compound  method  total energy change from the initial state [eV]
Si: the Si(001) surface with 1 Br, 1 Cl and 2 H added, structure cc0c62  r²SCAN  -2.51